Simulation summary

At the DFT-PBEsol level, MgZr2C (No. 160) (at the lattice parameters of MgTi2C) shows a bulk resistivity × MFP, basal plane of 12.38 10⁻¹⁶ Ω m² and a ρλ along the c-axis of 16.35 10⁻¹⁶ Ω m².
At the r²SCAN0 level, tungsten(VI) oxide (No. 129) ([001]–[110] shear strain: +1.5%) shows a calculated bandgap of 2.8 eV. Experiment gives unstrained WO3 (phase not stated) a band gap of 2.8 eV (indirect, approximate).
At the DFT-PBEsol level, BaMg2AgSi (I4mm) shows a D(E) averaged from about 0.2 eV below to about 0.2 eV above EF of 0.435 states/eV per atom, a G_VRH of 27.98 GPa, a VRH Young's modulus of 70.40 GPa, a second-order elastic constant C11 of 90.85 GPa, a second-order elastic constant C12 of 19.51 GPa and a second-order elastic constant C13 of 35.43 GPa.
At the MEAM (force field) level, Mn3FeNi2 (No. 123) (under biaxial strain of +1.5% in the (110) plane) shows a lowest optical phonon frequency at Γ (imaginary shown as negative) of 124.1 cm⁻¹.
According to PET-MAD-S 1.6 (machine-learned potential), SrCuSn (No. 194) (remark: without LO-TO splitting) has a highest-frequency Γ mode without LO–TO splitting of 183 cm⁻¹.
At the r²SCAN+D4 level, SrAgO2 (No. 123) (ε_[001] = +1.6%, uniaxial) shows an atomic volume of 15 Å³/atom.
At the BEEF-vdW level, Y2Sc2Si2N (I4/mmm) shows a ΔHf of -1.1 eV atom⁻¹.
At the DFT-PBEsol level, Ba2SrRuO6 (No. 87) (-1.5% (001) biaxial strain, out-of-plane dimension fixed) (remark: not the ground state) shows a lowest optical phonon frequency at Γ (imaginary shown as negative) of 60.58 cm⁻¹.
At the DFT-r2SCAN level, Cu3Rh (No. 194) shows a ΔHf of 0.0 eV atom⁻¹.
At the HISS level, RuIn3 (P42/mnm) (+0.8% uniaxial strain along [110]) shows an atomic volume of 22 Å³/atom.
At the PET-MAD-S 1.6 (machine-learned potential) level, ScGaN2 (No. 26) shows a ΔHf of -1.3 eV atom⁻¹.
At the OFR2 level, Pb2AlTaO6 (No. 225) shows an atomic volume of 12 Å³/atom.
At the DFT-PBEsol level, Ge4Si3C (No. 156) shows a calculated bandgap of 0.0 eV.
At the DFT-PBEsol level, WRu2Ir (No. 40) shows an elastic-constant Debye temperature TD of 483.5 K.
At the DFT (LDA) level, Hf2RuPd (Fm-3m) shows a calculated bandgap of 0.0 eV.
According to DFT-PBEsol, Mg3CdS3Se (No. 8) has a bulk modulus K of 55 GPa.